DFT results

| Compound | System | Theory | Remark | Result |
|---|---|---|---|---|
| α-cristobalite SiO2(101) with 4.9 single silanols per nm² | C atom (in C13H17HfO4; bonded to H, 2 C and Hf; C-C 1.41 to 1.42 Å, C-Hf 2.53 Å; one of 4 alike) of the adsorbed product of the step O-Hf(MeCp)2(OMe)* + O3 → O-Hf(MeCp)(OMe)(MeCpO3)* (earlier: Hf(MeCp)2Me(OMe) binds at O-H and loses Me as CH4), coverage 0.61 per nm² | PBEsol ΔSCF on r²SCAN+rVV10 geometries | not checked against measurements; the product may have lower forms | core-level C 1s binding-energy shift (relative to C bonded to H, 2 C and Hf in gaseous Hf(MeCp)2Me(OMe), a mean over 4 such atoms) 0.48 eV |
| amorphous mixed oxide of indium, gallium and zinc in the atomic proportions 3:1:2 | In atom (bonded to 5 O and 1 H; to 6 O without the defect; 2.25 Å from the defect) at an O vacancy holding two H (charge +2; as one H on metal and a hydroxyl; the missing O was bonded to 4 In; nearest metals In at 2.1 Å, In at 2.3 Å, In at 2.3 Å, In at 2.6 Å and Ga at 3.5 Å) | r2SCAN | not checked against measurements; a learned potential made the glass; without the cell's charged background, about 0.2 eV higher per unit of positive charge; with the core hole its sign may differ | In 1s BE shift (initial state only) vs. mean In BE of the defect-free film 0.26 eV; ΔEB(In 1s, initial state) with respect to the same site in the defect-free cell 0.20 eV |